TaNbP₂ (Cm); PET-OMat-S (machine-learned potential); formation energy -0.96 eV per atom